SiO2 (amorphous, dried, strained and exposed Si, free OH: 1.4/nm²), C atom (in C4H10O3P; bonded to 2 H and 2 C; C-C 1.52 to 1.53 Å) of reacted BuPO3H2 (split into C4H10O3P (on Si) and H (on O)), adsorbate coverage of 0.69 per nm² by PBEsol ΔSCF on r2SCAN+rVV10 geometries (remark: not checked against measurements; one small patch, and a learned potential made the glass; the surface is metastable, as it has a lower form; other products may be lower) => core-level C 1s binding-energy shift (relative to C bonded to 2 H and 2 C in gaseous BuPO3H2, 1.52 and 1.53 Å from its heavy neighbours) 0.06 eV
bare TiN(100), ordered monolayer of the alkyne C14H26 (R-C≡CH → RCC* + ½ H2, R = dodecyl), 3.2 molecules per nm², 2 per cell by BEEF-vdW on rev-vdW-DF2 geometries (remark: this kind of calculation missed its lab check; such changes were mostly too negative) => work function change upon coating 0.82 eV
the gas-phase dissociative electron attachment e⁻ + PbH2 → PbH⁻ + H by B2GP-PLYP-D3(BJ)//ωB97X-D3(BJ) (remark: not checked against measurements) => thermochemical reaction threshold ΔE(0 K) 1.26 eV
amorphous In-Ga-Zn oxide (In:Ga:Zn = 1:2:1), In atom (bonded to 6 O; 3.77 Å from the defect) at interstitial H (charge -1; as H on metal; nearest metals Zn at 1.6 Å, Ga at 1.8 Å, In at 3.1 Å, Ga at 3.2 Å and Ga at 3.2 Å) by r2SCAN (remark: such values missed their lab check, which had only other elements; a learned potential made the glass; usually not the lowest form at this charge) => C_Q(¹¹⁵In) 97 MHz, EFG tensor asymmetry 0.46
an isolated pair of neutral Ar and Xe atoms, lowest electronic state found, spin-unrestricted by scalar-relativistic r2SCAN => net unpaired electron count at an internuclear distance of 0.7 Å 2, net unpaired electron count at an internuclear distance of 0.8 Å 2, net unpaired electron count at an internuclear distance of 0.9 Å 2, net unpaired electron count at an internuclear distance of 1 Å 2, net unpaired electron count at an internuclear distance of 1.1 Å 2, net unpaired electron count at an internuclear distance of 1.2 Å 2
monoclinic ZrO2 [P21/c], interstitial O next to interstitial O, charge -2, atom: O with 1 O at 1.44 Å and 4 Zr at 2.09 to 2.74 Å, part of the defect by r2SCAN => QTAIM atomic charge of O in the ground state -0.68 e
reaction Mo(cyclo[CCHCHCHCHCH])(C6H6)* → Mo(C6H6)* + cyclo[CCHCHCHCHCH]* on Si-terminated hexagonal MoSi2(10-11) by harmonic transition-state theory on r2SCAN+rVV10//rev-vdW-DF2 (remark: the same calculation in rev-vdW-DF2 missed its lab check on barriers) => log10(k_1/s⁻¹), forward step, T = 200 °C 12.1, log10(k_1/s⁻¹), forward step, T = 300 °C 12.2, log10(k_1/s⁻¹), forward step, T = 400 °C 12.3, log10(k_rev/s⁻¹) at 300 °C, per site at unit coverages 5.1
bcc Mo Σ5 (310)[001] symmetrical tilt grain boundary with Fe impurity, 1 solute atom per 0.78 nm² by PBEsol (remark: the same calculation in r2SCAN missed its lab check) => impurity segregation energy from substitutional solution in bulk molybdenum, energetically most favourable site (negative if bound) -0.39 eV
a shorted capacitor of wurtzite Al0.67Sc0.33N (0001) between Ti-ended TiN(111) electrodes, 8 cation planes thick, ordered alloy with zigzag chains of the rarer cation, rock-salt TiN strained to fit the film, abrupt single-domain model, with 1 N added for each outermost cation at its top interface, at the bottom electrode by PBEsol with a finer k-mesh on r2SCAN+rVV10 geometries (remark: the same calculation in r2SCAN+rVV10 missed its lab check; the electrode is strained by up to 5.6%; an electrode reconstructed; includes any change in the interface's bonding) => ΔΦ_B for electrons (P away from electrode − P toward electrode) -0.87 eV
HfO2 (hafnium(IV) oxide), Hf recoil, monoclinic baddeleyite structure, axes a < b < c, β = 99°, bonded to 7 O, 192-atom cell at 0 K, kicked about 3° off [100], 33° from pointing at a bonded neighbour, on a line that passes 1.1 Å from the O atom 1.7 Å ahead by r2SCAN molecular dynamics => max. KE of any other atom (E_PKA = 11.9 eV) 1.0 eV, max. KE of any other atom (E_PKA = 17.2 eV) 1.3 eV, max. KE of any other atom (E_PKA = 20.6 eV) 1.5 eV, max. KE of any other atom (E_PKA = 24.8 eV) 1.6 eV, max. KE of any other atom (E_PKA = 29.7 eV) 1.9 eV, max. KE of any other atom (E_PKA = 35.7 eV) 2.4 eV
CaRh2B2 [Fddd], r2SCAN-optimized geometry with lattice parameters a < b < c by PBEsol => Sharvin conductance per unit area through the (001) plane 0.129 ×10¹⁵ S/m², Sharvin conductance per unit area through the (100) plane 0.201 ×10¹⁵ S/m², Sharvin conductance per unit area through the (010) plane 0.211 ×10¹⁵ S/m², Sharvin conductance per unit area through the (110) plane 0.206 ×10¹⁵ S/m², Sharvin conductance per unit area through the (101) plane 0.202 ×10¹⁵ S/m², Sharvin conductance per unit area through the (011) plane 0.191 ×10¹⁵ S/m²
Zn-doped polar orthorhombic ZrO2 (Pca2₁) with Zn on 9.38% of cation sites and charge-compensating vacancies on 4.69% of O sites, fully relaxed, single Zr29Zn3O61 SQS by r2SCAN => mean static k value at fixed strain 25.0, ε_11^S (static, a = long axis) 22.2, κ along b (static, fixed strain) 25.5, static relative permittivity ε_r along the polar c-axis at constant strain 27.4
single Mg adatom on the Ru(0001) surface by PBEsol (remark: the same calculation in r2SCAN+rVV10 missed its lab check on metal adatoms) => adsorption energy relative to the free atom (negative = bound) -2.605 eV
the reaction CH3Cl* → CH3* + Cl* on Si-terminated tetragonal WSi2(112) by rev-vdW-DF2 (remark: this method missed its lab check) => activation energy (E_a) relative to the adsorbed reactant state 0.58 eV, transition-state energy relative to the gas-phase reactant 0.22 eV
the aqueous equilibrium [Co(C2H3N3)(H2O)5]³⁺ ⇌ [Co(C2H3N3)(OH)(H2O)4]²⁺ + H⁺, ligand, in any protonation state: 1,2,4-triazole by DLPNO-CCSD(T)/CBS//B3LYP-D4 plus ωB97M-V/SMD solvation with no outer waters and a literature proton hydration energy (remark: the same calculation in ωB97M-V/SMD missed its lab check; the method's mean absolute error on like measurements is 4.4 log units) => pKa (25 °C) -6.4
SiO2/Si0.75Ge0.25(001) strained to Si, Si dangling bond (backed by two Si and one Ge, a model of the Pb1 centre) near the interface, 1.0 Å into the Si0.75Ge0.25 from interface 1, total charge 0, reaction: Si• + H2 → Si-H + H by RPBE + transition-state theory with a kT/h prefactor (remark: one path at one site in one model; the same calculation in HSE06 missed its lab check) => log₁₀ of the forward reaction rate (s⁻¹) including zero-point energy at 125 °C -2.2, log₁₀ of the forward reaction rate (s⁻¹) including zero-point energy at 400 °C 4.2, log10 of the ZPE-corrected reverse rate constant in s⁻¹ at 125 °C 10.4, log10 of the ZPE-corrected reverse rate constant in s⁻¹ at 400 °C 11.7
amorphous phase of In-Ga-Zn-O with 2:2:1 cation stoichiometry, Ga atom (bonded to 4 O at 1.82 to 1.94 Å), quenched structure 1, no defects by LAK on r2SCAN geometries (remark: such values missed their lab check; a learned potential made the glass) => ⁷¹Ga quadrupolar coupling constant C_Q 20.4 MHz
the gas-phase dissociative ionization e⁻ + AlH2Ph → AlH2⁺ + Ph + 2 e⁻ by PBE0-D3(BJ)//ωB97X-D3(BJ) (remark: not checked against measurements) => thermochemical reaction threshold ΔE(0 K) 11.01 eV
pristine Cu2O(111), ordered monolayer of the carboxylic acid C3H6O2 (R-COOH → RCOO* + H*, R = ethyl, H* on a surface anion), packing density 3.23 molecules/nm², 1 per supercell by BEEF-vdW on rev-vdW-DF2 geometries (remark: this kind of calculation missed its lab check; such changes were mostly too negative; a non-stoichiometric surface may be more stable; protons moved, so the layer isn't quite the equation's product; includes a rearrangement of the surface) => coating-induced work function change Δφ from the vacuum level shift under flat-band conditions -1.39 eV
tetragonal BaTiO3 [P4mm], interstitial Ru by r2SCAN (remark: the perfect host is probably unstable at 0 K) => Bader charge on Ru for defect charge state q = +4 1.61 e, Bader charge on Ru for defect charge state q = +3 1.36 e, Bader charge on Ru for defect charge state q = +2 1.03 e, Bader charge on Ru for defect charge state q = +1 0.72 e, Bader charge on Ru for defect charge state q = 0 0.46 e
MeSH adsorbed on bare cubic TaN(100), distorted, coverage 0.65 per nm², intact by RPBE (remark: the thin slab distorts; the surface is metastable, as it has a lower form) => d_min(S_ads-Ta_surf) 2.71 angstrom
adlayer of atomic I on Ni-terminated δ-Ni2Si(100) (axes b < a < c), slab area 1.05 × 10⁻¹⁴ cm² per cell by RPBE//rev-vdW-DF2 (remark: not checked against measurements) => E_form per adsorbate (mean, 1.0 nm⁻², I2(g) reference) -1.54 eV, E_form per adsorbate (mean, 1.9 nm⁻², I2(g) reference) -1.51 eV, E_form per adsorbate (mean, 2.9 nm⁻², I2(g) reference) -1.38 eV, E_form per adsorbate (mean, 3.8 nm⁻², I2(g) reference) -1.25 eV, E_form per adsorbate (mean, 4.8 nm⁻², I2(g) reference) -1.15 eV, E_form per adsorbate (mean, 5.7 nm⁻², I2(g) reference) -1.01 eV
acetylacetone (enol) adsorbed on Si(100)-(2×1), with one NH2 and one H on each dimer, and every NH2 on the same side of the row, molecularly adsorbed at 0.85 per nm² by r2SCAN+rVV10 (remark: at best metastable, as a reacted form is lower in r2SCAN+rVV10) => E_def,surf 0.05 eV, adsorbate deformation energy 0.01 eV, interaction energy between the distorted adsorbate and distorted surface -0.59 eV, dispersion component of the adsorption energy from the nonlocal correlation functional -0.28 eV
HfF4(100) with one added HfF4 unit, reaction Hf* + 4 F* + 3 Sn(acac)2(g) → HfF(acac)3(g) + 3 SnF(acac)(g) at the added Hf atom (originally bonded to 6 F), periodic surface cell, 1.52 nm² in area by RPBE//r2SCAN+rVV10 (remark: r2SCAN+rVV10 missed its lab check on which materials etch) => energy change of the overall reaction per etched atom -0.85 eV